Computed values

1. GaAlS₃ in No. 8: MACE-MPA-0 (machine-learned potential) formation energy -0.80 eV per atom
2. AuBS₂ in No. 122: PBE formation energy -0.07 eV per atom